compound	system	method	remark	molecular adsorption energy (negative if bound) [eV]
dried a-SiO2 with strained, exposed Si sites and 1.4 free OH/nm²	MoO2Cl2 adsorbed on a full inhibitor layer of butanethiol (bound by BuSH → C4H9S* + H*; 0.7 per nm²), A = 1.45 nm² per cell	rev-vdW-DF2//r2SCAN+rVV10	not checked against measurements; one patch of a glass that a learned potential made; the slab has a lower form	-0.53
clean (0001) facet of Ru	WF6 adsorbed, A = 1.01 nm² per cell	RPBE//r2SCAN+rVV10	not checked against measurements	0.95
clean (110) facet of W	bis(ethylcyclopentadienyl)ruthenium adsorbed on a full inhibitor layer of pyridine (bound by pyridine → C5H4N* + ½ H2; 4.7 per nm²), less one molecule per cell,, A = 1.48 nm² per cell	r2SCAN+rVV10	not checked against measurements	-1.30
clean (110) facet of Mo	bis(cyclopentadienyl)dihydridomolybdenum adsorbed on a full inhibitor layer of aniline (bound by aniline → C6H6N* + ½ H2; 2.6 per nm²), less one molecule per cell,, A = 1.54 nm² per cell	rev-vdW-DF2//r2SCAN+rVV10	not checked against measurements	-1.93
amorphous Al2O3 surface bearing 7.2 OH groups per nm²	bis(tert-butylimido)bis(dimethylamido)molybdenum adsorbed on a full inhibitor layer of (dimethylamino)trimethylsilane (bound by SiMe3(NMe2) + H* → SiC3H9* + C2H7N; 2.7 per nm²), A = 1.11 nm² per cell	r2SCAN+rVV10	not checked against measurements; crowded by its periodic images; one patch of a glass that a learned potential made; the slab has a lower form	-0.89
a-Si3N4 slab terminated by NH2 (4.3 nm⁻²) and NH (4.3 nm⁻²)	HfCl4 adsorbed on a full inhibitor layer of methanesulfonic acid (bound by MeSO3H + NH2* → CH3SO3* + NH3; 3.4 per nm²), A = 1.16 nm² per cell	optB88-vdW//r2SCAN+rVV10	not checked against measurements; one patch of a glass that a learned potential made; the slab has a lower form	-1.37
clean TiN(100) surface	bis(ethylcyclopentadienyl)ruthenium adsorbed on a full inhibitor layer of ethanol (bound by EtOH → C2H5O* + ½ H2; 6.7 per nm²), less one molecule per cell,, A = 1.78 nm² per cell	r2SCAN+rVV10	not checked against measurements; its electronic state is in doubt	-0.74
bare Cu(111)	bis(dimethylamino)dimethylsilane adsorbed, 0.88 nm² cell	r2SCAN+rVV10	-	-1.16
amorphous HfO2 surface bearing 6.7 OH groups per nm²	H2 adsorbed on a full inhibitor layer of butylphosphonic acid (bound by BuPO3H2 + OH* → PC4H10O3* + H2O; 3.3 per nm²), A = 1.19 nm² per cell	optB88-vdW//r2SCAN+rVV10	r2SCAN+rVV10 missed its lab check on layers' densities and losses; one patch of a glass that a learned potential made	-0.03